Calculated properties

| Compound | Symmetry | Case | Method | Remark | Result |
|---|---|---|---|---|---|
| tetragonal YRhPtSi₂ | #119 | - | r2SCAN+D3(BJ) | - | mean density of states in a window of roughly ±0.4 eV centred on EF 0.475 states/eV per atom |
| L12 TaCo₃ | #221 | Cr(Ta), 1 in 8 | N12 | - | mean density of states in a window of roughly ±0.4 eV centred on EF 1.071 states/eV per atom |
| Fe13Sn2Ge | P4/mmm | - | SCAN+rVV10 | - | mean density of states in a window of roughly ±0.4 eV centred on EF 0.632 states/eV per atom; DOS spin polarization near EF -44.48 %; largest local magnetic moment (spin contribution) 2.800 μ_B |
| monoclinic Ag₇Cu₂ | #12 | neutral Cu(Ag) (site 2 of 4), 27-atom cell | PBEsol | doubtful | mean density of states in a window of roughly ±0.4 eV centred on EF 0.259 states/eV per atom |
| Pt2CuAl2 | P4/mbm | neutral Cu vacancy, 30-atom cell | HSE06 | - | mean density of states in a window of roughly ±0.4 eV centred on EF 0.187 states/eV per atom |
| orthorhombic VPt₅Ni₆ | #71 | - | HSE06 | - | mean density of states in a window of roughly ±0.4 eV centred on EF 0.742 states/eV per atom |
| orthorhombic VW₃N₄ | #25 | neutral Va(W) (site 2 of 3), 32-atom cell | PBEsol | - | mean density of states in a window of roughly ±0.4 eV centred on EF 0.397 states/eV per atom |
| hexagonal Ti₄SnSiN₂ | #187 | - | vdW-DF3-opt1 | - | mean density of states in a window of roughly ±0.4 eV centred on EF 0.580 states/eV per atom |